Formula, Case, Theory, Remark, Result
"hydroxylated hexagonal La2O3(0001), with 10.0 OH per nm²", "reaction O-Hf(NMe2)3* + H2O → O-Hf(NMe2)2(OH)* + HNMe2 (co-reactant's ligand exchange; following O-H* + Hf(NMe2)4 → O-Hf(NMe2)3* + HNMe2; the grafted Hf is bonded to one O and two OH of the surface), 1.20 nm² cell", r2SCAN+rVV10, this method missed its lab check on barriers; a higher saddle may lie on the way; the saddle covers only a later part of the step; the saddle covers only part of the step, reverse barrier (from the adsorbed products) 0.01 eV
HfF4(100) facet, "ligand transfer F* + AlCl(CH3)2 → CH3* + AlFCl(CH3), which hands CH3 to a top Hf atom (originally bonded to 6 F; already with 2 CH3 in place of as many F), A = 1.52 nm² per surface cell", HSE06-D3(BJ)//r2SCAN+rVV10, r2SCAN+rVV10 missed its lab check on barriers; a lower path may exist; other bonds change too; the barrier may be largely the molecule's release from another site, reverse barrier (from the adsorbed products) 1.18 eV
a Ga dangling bond (backed by two As and one O) near the interface of Al2O3 on cation-terminated In0.5Ga0.5As(001), "0.5 Å into the In0.5Ga0.5As from interface 2, the lower cation-terminated (001) face of In0.5Ga0.5As against Al2O3, total charge 0, reaction: among the atoms of Ga-H + H′2, a step that breaks In-H and H-H and forms Ga-H, In-O and H-H", RPBE, one path at one site in one model; a more direct path may be much lower; not checked against measurements, reverse barrier 0.63 eV
adsorbate-free AlAs(001)-c(4×4)β, "reaction PH3(g) → PH2* + H* (dissociative adsorption) at the two atoms of one dimer (bare As and bare As), central dimer of the block, 1.28 nm² supercell", RPBE//r2SCAN+rVV10, r2SCAN+rVV10 missed its lab check on barriers; other bonds change too, reverse barrier 0.57 eV
F-terminated Ge(100)-(2×1) (one F per dimer atom), "etch step (*Ge)GeF3 + HF(g) → *GeH + GeF4(g) (HF breaking the last Ge-Ge back bond; once the site has reacted with 2 F2), 1.28 nm² slab model", HSE06-D3(BJ)//r2SCAN+rVV10 with a ωB97M-V cluster correction, r2SCAN+rVV10 missed its lab check on barriers; may include the relief of strain in an etched pit; other bonds change too, reverse barrier (from the adsorbed products) 1.79 eV
"AlN(10-10) passivated with NH2 on Al and H on N, one on each top-layer atom", "reaction N-AlMe(OiPr)* + NH3 + NH3 → N-Al(NH2)(OiPr)* + CH4 + NH3 (co-reactant's ligand exchange; following N-H* + AlMe2(OiPr) → N-AlMe(OiPr)* + CH4; the grafted Al is bonded to one N and one NH2 of the surface), lateral cell area of 0.93 nm²", HSE06-D3(BJ)//r2SCAN+rVV10, r2SCAN+rVV10 missed its lab check on barriers; a higher saddle may lie on the way; the saddle covers only a later part of the step; the saddle covers only part of the step, reverse barrier (from the adsorbed products) 2.47 eV
"O3≡Si• dangling bond near the SiO2/Si0.5Ge0.5(001) interface, with the Si0.5Ge0.5 pseudomorphically strained to Si", "3.6 Å into the amorphous SiO2 from interface 2, total charge 0, reaction: Si-H + H2O → Si-OH + H2", HISS, one path at one site in one model; an end point may not be fully relaxed; the products have a lower arrangement; not checked against measurements, reverse barrier 2.11 eV; reaction energy (final less initial state) -0.42 eV
slab of Si(110) whose top-layer atoms are each capped with one H, "etch step (*Si)(*SiH)2SiH + H2O(g) + H2O(g) → (*SiH)2SiH(OH) + *SiH + H2O(g) (H2O breaking the Si-Si back bond, with a second H2O as the proton's relay), 1.25 nm² slab model", r2SCAN+rVV10, this method missed its lab check on barriers; a higher saddle may lie on the way; a lower path may exist; the saddle covers only a later part of the step; the saddle covers only part of the step, reverse barrier (from the adsorbed products) 1.80 eV
clean InAs(111)B-(2×2) surface, "reaction AsH3(g) → AsH2* + H* (dissociative adsorption) at two atoms of one trimer (bare As and bare As), lateral cell area of 1.92 nm²", HSE06-D3(BJ)//r2SCAN+rVV10, r2SCAN+rVV10 missed its lab check on barriers; other bonds change too, reverse barrier 0.56 eV
LiF(100) facet, "ligand transfer F* + BFCl2 → Cl* + BF2Cl, which hands Cl to a top Li atom (originally bonded to 5 F), A = 1.18 nm² per surface cell", rev-vdW-DF2//r2SCAN+rVV10, r2SCAN+rVV10 missed its lab check on barriers; a higher saddle may lie on the way; a lower path may exist; the saddle covers only a later part of the step; the saddle covers only part of the step, reverse barrier (from the adsorbed products) 0.27 eV
"unsaturated bond on a Ge atom bonded to three other Ge atoms, close to the interface of Al2O3 on Ge(001)", "0.7 Å into the Ge from interface 1, the upper (001) face of Ge against Al2O3, total charge 0, reaction: among the atoms of Ge-H + HF, a step that breaks Ge-F, Ge-H, Ge-O, Al-O, O-Al and O-H and forms Ge-O, Ge-O, Ge-F, Al-O, Al-O, Al-F and H-H", r2SCAN+rVV10, "one path at one site in one model; a more direct path may be much lower; an end point may not be fully relaxed; may include a change elsewhere in the stack; more than one step, with one saddle converged; not checked against measurements", reverse barrier 1.06 eV
an In dangling bond (backed by two As and one O) near the interface of Al2O3 on In-terminated InAs(001), "0.7 Å into the InAs from interface 2, the lower cation-terminated (001) face of InAs against Al2O3, total charge 0, reaction: In• + H2O → In-OH + H", HSE06 hybrid DFT, "one path at one site in one model; the released atom ends up bonded, not free; an end point may not be fully relaxed; the products have a lower arrangement; not checked against measurements", reverse barrier 0.08 eV
Si_2O≡Si dangling bond near the Si(001)/HfO2 interface, "0.4 Å into the Si from interface 1, the upper (001) face of Si against HfO2, total charge 0, reaction: Si-H + H′2 → Si-H′ + HH′", r2SCAN+rVV10, one path at one site in one model; the products have a lower arrangement; the same calculation in HSE06 missed its lab check, reverse barrier 1.89 eV; reaction energy (final less initial state) 0.16 eV
H-covered Al0.25Ga0.75N(0001)-2×2 with N adatoms, "reaction Mg(C5H5)2(g) + H* → MgC5H5* + C5H6(g) (exchange with a surface group; the molecule's C atom bonds to the surface group's H atom, and the rest of the molecule stays on the surface) at a surface N adatom, 1.04 nm² cell", r2SCAN+rVV10, not checked against measurements; a higher saddle may lie on the way; one random arrangement of the alloy; the saddle covers only a later part of the step; the saddle covers only part of the step, reverse barrier (from the adsorbed products) 0.52 eV
"Al(111) surface, no adsorbates or surface termination groups", "reaction F* + SiF3* → SiF4 (ligand's removal by a reducing agent's fragment; following SiF4 → SiF3* + F*; the grafted Si is bonded to one Al of the surface), lateral cell area of 1.10 nm²", RPBE//r2SCAN+rVV10, not checked against measurements; other bonds change too; the reference surface isn't in its lowest form, reverse barrier (from the adsorbed products) 0.36 eV
"C adatom over second-layer C, dangling bond backed by three Si, near the SiO2 interface on polar 4H-SiC", "0.5 Å into the amorphous SiO2 from interface 1, the Si face, (0001), of 4H-SiC against SiO2, total charge 0, reaction: among the atoms of C• + H2O, a step that breaks Si-C and O-H and forms C-H", HSE06 hybrid DFT, one path at one site in one model; a more direct path may be much lower; not checked against measurements, reverse barrier 3.22 eV
"hydroxylated α-cristobalite SiO2(101) (single silanols, 4.9 OH/nm²)", "reaction O-SiH2(NEt2)* + N2H4 → O-SiH2(NHNH2)* + HNEt2 (co-reactant's ligand exchange; following O-H* + SiH2(NEt2)2 → O-SiH2(NEt2)* + HNEt2; the grafted Si is bonded to one O of the surface), lateral cell size 1.63 nm²", HSE06-D3(BJ)//r2SCAN+rVV10 with a CCSD(T) cluster correction, r2SCAN+rVV10 missed its lab check on barriers; a higher saddle may lie on the way; the by-product is still bonded, reverse barrier (from the adsorbed products) 0.09 eV
missing O atom near the interface of amorphous Al2O3 with amorphous SiO2, "6.1 Å into the amorphous SiO2 from interface 1, total charge 0, reaction: among the atoms of Si-Si + HF, a step that breaks F-H and forms Si-H and Si-F", r2SCAN+rVV10, one path at one site in one model; a more direct path may be much lower; may include a change elsewhere in the stack; not checked against measurements, reverse barrier 4.22 eV
β-Si3N4(0001) with 6.0 × 10¹⁴ Cl/cm² and 6.0 × 10¹⁴ NH/cm², "etch step (*N)2SiCl2 + HF(g) → (*N)SiCl2F + *NH (HF breaking the Si-N back bond; once the site has reacted with 1 HCl; the site also has a dative bond to *NH2), 1.50 nm² slab model", HSE06-D3(BJ)//r2SCAN+rVV10, r2SCAN+rVV10 missed its lab check on barriers; a barrierless path may exist; includes the relief of any strain from the step before; other bonds change too, reverse barrier 2.34 eV
a Ge dangling bond (backed by two Si and one Ge) near the interface of SiO2 on relaxed Si0.25Ge0.75(001), "0.9 Å into the Si0.25Ge0.75 from interface 1, total charge 0, reaction: Ge-H + H′2 → Ge-H′ + HH′", r2SCAN meta-GGA, one path at one site in one model; the products have a lower arrangement; the same calculation in HSE06 missed its lab check, reverse barrier 2.27 eV; reaction energy (final less initial state) 0.72 eV
"dangling bond on Si bonded to two O and one Ge, near the interface between SiO2 and the underlying Ge(001)", "1.1 Å into the amorphous SiO2 from interface 2, total charge 0, reaction: Si• + HCl → Si-Cl + H", HISS, one path at one site in one model; the products have a lower arrangement; not checked against measurements, reverse barrier 0.25 eV; reaction energy (final less initial state) 0.01 eV
Si•(Si₂Ge) dangling bond near the HfO2/SiO2/Si0.75Ge0.25(001) interface with the Si0.75Ge0.25 held to the Si in-plane lattice, "0.4 Å into the Si0.75Ge0.25 from interface 1, the upper (001) face of Si0.75Ge0.25 against SiO2, total charge 0, reaction: Si-H + HF → Si-F + H2", HISS, one path at one site in one model; not checked against measurements, reverse barrier 2.68 eV
bare Ta(110), "reaction F* + SiF3* → SiF4 (ligand's removal by a reducing agent's fragment; following SiF4 → SiF3* + F*; the grafted Si is bonded to three Ta of the surface), 1.23 nm² cell", rev-vdW-DF2//r2SCAN+rVV10, not checked against measurements; its electronic state is in doubt; other bonds change too, reverse barrier (from the adsorbed products) 0.85 eV
InP(110) at zero adsorbate coverage, "etch step *PH2 + *PH → *P + PH3(g) (PH3 forming from PH2 and a neighbouring PH; once the site has reacted with 3 HF), A = 1.47 nm² per surface cell", RPBE//r2SCAN+rVV10, not checked against measurements; a higher saddle may lie on the way; the initial surface may have a lower form; the reference surface relaxed to a lower form; the saddle covers only a later part of the step; the saddle covers only part of the step, reverse barrier (from the adsorbed products) 0.37 eV
•Ga≡N3 defect near the Al2SiO5/GaN(0001) interface, "0.9 Å into the GaN from interface 1, the Ga face, (0001), of GaN against Al2SiO5, total charge 0, reaction: Ga-H → bare Ga + H on a nearby anion", r2SCAN meta-GGA, one path at one site in one model; the products have a lower arrangement; not checked against measurements, reverse barrier 0.10 eV; reaction energy (final less initial state) 1.96 eV
"hydroxylated (0001) surface of wurtzite ZnO, with bridging OH at 5.6 nm⁻²", "etch step *Zn + *OH + HF(g) + H2O(g) → *Zn-F + H2O(g) + H2O(g) (HF turning OH into H2O, with H2O as the proton's relay), 1.08 nm² slab model", HSE06-D3(BJ)//r2SCAN+rVV10, not checked against measurements; a higher saddle may lie on the way; other bonds change too; the polar slab has an unscreened field; the saddle covers only a later part of the step; the saddle covers only part of the step, reverse barrier (from the adsorbed products) 0.55 eV
uncovered GaP (110) crystal face, "etch step *GaF2 + F2(g) → *GaF2-F + F (on 1 P), where F is shared with Ga (F2 splitting its F-F bond; once the site has reacted with 2 F2), 1.25 nm² slab model", r2SCAN+rVV10, not checked against measurements; a barrierless path may exist; a higher saddle may lie on the way; a lower path may exist; a surface atom is also pulled from its site; the molecule first splits at other atoms; the saddle covers only a later part of the step; the saddle covers only part of the step, reverse barrier 0.09 eV
SiO2 on (001)-oriented Si (structure model 3), "Si dangling bond (backed by three Si, a centre of the Pb family) near the interface, 0.9 Å into the Si from interface 1, total charge 0, reaction: Si-H + H2O → Si-OH + H2", HISS, one path at one site in one model; not checked against measurements, reverse barrier 1.94 eV
hydroxylated rutile SnO2(110) with 4.7 terminal and 4.7 bridging OH groups per nm², "reaction O-H* + Sn(iPr)(NMe2)3 → O-Sn(iPr)(NMe2)2* + HNMe2 (first ligand exchange), lateral cell area of 1.29 nm²", HSE06-D3(BJ)//r2SCAN+rVV10, r2SCAN+rVV10 missed its lab check on barriers; a barrierless path may exist; a lower path may exist; other bonds change too; sensitive to the slab's thickness, "reverse barrier (from the adsorbed products) 0.57 eV; overall barrier (largest rise from any state to a later one, desorption included) 0.50 eV"
"clean Si(001)-2×1, strained by −1.5% in its plane", "reaction Bi (second layer) + Si (top layer) → Bi (top layer) + Si (second layer) (direct exchange between the top two layers; the two bonded atoms swap places directly, with no adatom or vacancy to help), 2.29 nm² cell", RPBE//r2SCAN+rVV10, not checked against measurements, reverse barrier (largest rise from a minimum to a saddle) 1.75 eV
"hydroxylated anatase TiO2(001), with 4.7 terminal OH per nm²", "reaction O-Ti(NEtMe)3* + H2O → O-Ti(NEtMe)2(OH)* + HNEtMe (co-reactant's ligand exchange; following O-H* + Ti(NEtMe)4 → O-Ti(NEtMe)3* + HNEtMe; the grafted Ti is bonded to one O of the surface), 1.28 nm² cell", RPBE//r2SCAN+rVV10, r2SCAN+rVV10 missed its lab check on barriers; a barrierless path may exist; a higher saddle may lie on the way; the saddle covers only a later part of the step; the saddle covers only part of the step; the starting surface has a lower form, reverse barrier (from an intermediate) 0.26 eV
hydroxylated α-Al2O3(0001) surface with 15.3 nm⁻² of bridging OH, "reaction O-H* + O-AlH2(NEtMe2)* → (O)2AlH(NEtMe2)* + H2 (later ligand exchange; following O-H* + AlH3(NEtMe2) → O-AlH2(NEtMe2)* + H2; the grafted Al is bonded to one O and one OH of the surface), lateral cell size 1.37 nm²", rev-vdW-DF2//r2SCAN+rVV10, r2SCAN+rVV10 missed its lab check on barriers; the product probably has a lower form, reverse barrier (from the adsorbed products) 1.00 eV